compound & case & theory & remark & result \\
\hline
Rh(211) substrate under thermal ALD cycles of Rh(MeCp)(chd) followed by H2O & doses: 10 Pa for 2 s then 100 Pa for 10 s, with 5 s purges, chd: 1,3-cyclohexadiene & a mean-field microkinetic model on r2SCAN+rVV10//rev-vdW-DF2 (worse than guessing on published processes) & this model missed its lab check; every site acts as a step edge in the model; the precursor already loosens a ligand as it lands; the model has no sink for the precursor's carbon, so any that stays limits growth; no sign that the precursor is stable; the slab's lower magnetic state isn't used & atomic layer deposition window, upper temperature (scanned 50–400 °C) 400 °C \\
amorphous oxide of Ga and Zn in the atomic ratio 1:1 & O atom (neighbours Ga at 1.88 Å (which has 3 O), Ga at 1.92 Å (5 O), Zn at 1.99 Å (4 O); 1.79 Å from the defect) at an O vacancy with one H 4.0 Å away (charge -1; as H on metal; the missing O was bonded to 2 Ga and 2 Zn; the metals nearest to the vacant site are Ga at 1.3 Å, Zn at 1.8 Å, Zn at 2.1 Å, Zn at 3.2 Å and Zn at 3.4 Å) & HSE06 on r2SCAN geometries & such values missed their lab check; a learned potential made the glass; metals trap two of the electrons; the sign means little, as η is near 1 & ¹⁷O quadrupole coupling constant (C_Q) 4.42 MHz; electric field gradient asymmetry parameter 0.91 \\
silicon-rich hydrogenated amorphous silicon nitride (SiN:H) with 13% H (modelled as Si52N56H16) & one He atom, at one cell's bottleneck, in a ring of 6 Si and 6 N atoms, centred 1.89 Å from the nearest atom of the undisturbed glass, closest contact He to N 2.14 Å & transition-state theory on r2SCAN+rVV10 & not checked against measurements; the glass is a bond-switching model; uncertain by an order of magnitude or more; a real film may be far more permeable & base-10 logarithm of the gas permeability of that cell in mol/(m·s·Pa) at 25 °C in the dilute limit -35.9; base-10 logarithm of the gas permeability of that cell in mol/(m·s·Pa) at 200 °C in the dilute limit -27.6; base-10 logarithm of the gas permeability of that cell in mol/(m·s·Pa) at 400 °C in the dilute limit -23.4 \\
non-polar Pbcn phase of HfO2 with 6.25% of the cations replaced by Sc and 1.56% of the O sites vacant for charge compensation & epitaxial constraint: polar phase (001), biaxial strain -1%, orientation of lowest energy for this phase, 1 SQS, Hf30Sc2O63 & DFT (r2SCAN) & not checked against measurements & pseudocubic lattice parameter, shortest axis 4.980 Å; bpc (apc ≤ bpc ≤ cpc) 5.188 Å; long-axis lattice parameter of the pseudocubic cell 5.675 Å \\
amorphous oxide of In and Zn in the atomic ratio 1:2 & O atom (bonded to 2 In and 2 Zn; 3.84 Å from the defect) at an O vacancy holding one H (charge +1; as H on metal; the missing O was bonded to 2 In and 2 Zn; nearest metals Zn at 1.9 Å, In at 2.1 Å, In at 2.2 Å, Zn at 2.7 Å and Zn at 3.4 Å) & HSE06 on r2SCAN geometries & such values missed their lab check; a learned potential made the glass; includes a lasting rearrangement of the glass & ¹⁷O quadrupole coupling constant (C_Q) 1.64 MHz \\
amorphous oxide of In and Zn in the atomic ratio 1:3 & O atom (bonded to 1 In and 3 Zn; 3.06 Å from the defect) at an O vacancy holding one H (charge -1; as H on metal; the missing O was bonded to 1 In and 3 Zn; nearest metals Zn at 1.5 Å, Zn at 1.9 Å, In at 2.2 Å, Zn at 2.7 Å and Zn at 2.9 Å) & DFT (r2SCAN) & such values missed their lab check; a learned potential made the glass; it may ionize in a larger cell; metals trap two of the electrons, and in HSE06 such forms are almost never as stable as charge +1 & ¹⁷O quadrupole coupling constant (C_Q) -3.00 MHz; electric field gradient asymmetry parameter 0.35 \\
pristine Pt(111) & ordered monolayer of the thiol C2H6S (R-SH → RS* + ½ H2, R = ethyl), 3.75 molecules per square nanometre, with 1 in the computational cell & BEEF-vdW on rev-vdW-DF2 geometries & this kind of calculation missed its lab check; such changes were mostly too negative & ΔΦ -1.93 eV \\
β-Si3N4(10-10) with 4.5 NH2 and 4.5 NH per nm² & gain peak (mostly the symmetric C-H stretch of CH3 bonded to Si) in the infrared difference spectrum (after less before, reacting groups only, field normal to the surface, 20 cm-1 line width) of the step N-H* + SiMe3(NMe2) → N-SiMe3* + HNMe2, 1.3 nm² cell & r2SCAN+rVV10 & not checked against measurements; the product may have lower forms & increase in IIR per cell, reported as one line of the same peak amplitude 6.1 km/mol \\
initially bare Cu(100), after adsorbing 15.8 F per nm² & reaction F(g) → F(surface), 1.01 nm² cell & r2SCAN+rVV10 & this method missed its lab check; a rebuilt layer, which a real surface needn't reach & coverage-averaged reaction energy, 0 → this coverage -3.86 eV \\
amorphous In-Ga-Zn-O (In:Ga:Zn = 1:2:1) & O atom (bonded to 3 Ga; 2.97 Å from the defect) at an O vacancy (charge +2; the missing O was bonded to 2 Ga and 1 Zn; nearest metals Ga at 2.5 Å, Zn at 2.7 Å, Ga at 2.7 Å, Ga at 2.9 Å and Ga at 3.1 Å) & HSE06 on r2SCAN geometries & such values missed their lab check; a learned potential made the glass & ¹⁷O quadrupole coupling constant (C_Q) 6.39 MHz \\
reaction AlCpI2* → AlCpI* + I* on Al/Ir-terminated IrAl(110) & - & r2SCAN+rVV10//rev-vdW-DF2 & the same calculation in rev-vdW-DF2 missed its lab check; an adsorbate's ring lies on the surface, and has nearly left its metal; no saddle was found on the path & proposed-path barrier height above the adsorbed initial state 0.30 eV \\
amorphous oxide of Ga and Zn in the atomic ratio 1:5 & O atom (bonded to 1 Ga and 3 Zn; 2.87 Å from the defect) at an O vacancy (charge 0; the missing O was bonded to 1 Ga and 3 Zn; nearest metals Ga at 1.4 Å, Zn at 1.7 Å, Zn at 2.0 Å, Zn at 2.3 Å and Zn at 3.4 Å) & HSE06 on r2SCAN geometries & such values missed their lab check; a learned potential made the glass & ¹⁷O quadrupole coupling constant (C_Q) -2.22 MHz \\
monolayer ZrSSe on monolayer PtSe2, S-Zr-Se from the bottom, in the stacking halfway between AbC AbC and AbC BcA & stacking sequence read from the bottom up, capital letters denote anions, lattice-matched by strain & rev-vdW-DF2 & not checked against measurements; sensitive to the choice of valence shells & E − E(AbC AbC) 31.07 meV per unit cell; spacing of the atomic planes bounding the van der Waals gap 3.066 Å \\
amorphous Mo60Si15O25 & melt-quenched & r2SCAN on PBEsol geometries & a learned potential made the glass & N(EF) 0.48 states/(eV atom) \\
P21/c-phase HfO2 with 6.25% of the cation sites taken by Y and 3.12% of the anion sites taken by H & zero pressure, one Hf30Y2O62H2 SQS & r2SCAN+rVV10 & not checked against measurements & ΔE vs. Pca2_1 -36.1 meV per formula unit \\
amorphous In-Ga-Zn-O (In:Ga:Zn = 1:4:1) & O atom (of a hydroxyl; neighbours Ga at 1.97 Å (which has 4 O), Ga at 1.97 Å (5 O); H at 0.983 Å; 0.98 Å from the defect) at interstitial H (charge +1; as a hydroxyl; nearest metals Ga at 2.4 Å, Ga at 2.4 Å, Ga at 2.7 Å, In at 3.1 Å and Ga at 3.1 Å) & r2SCAN with a full core hole & such values missed their lab check; a learned potential made the glass & shift in the O K-edge absorption threshold with respect to the same atom without the defect 1.96 eV; shift in the center of gravity of the O K-edge absorption relative to the same atom without the defect 0.94 eV \\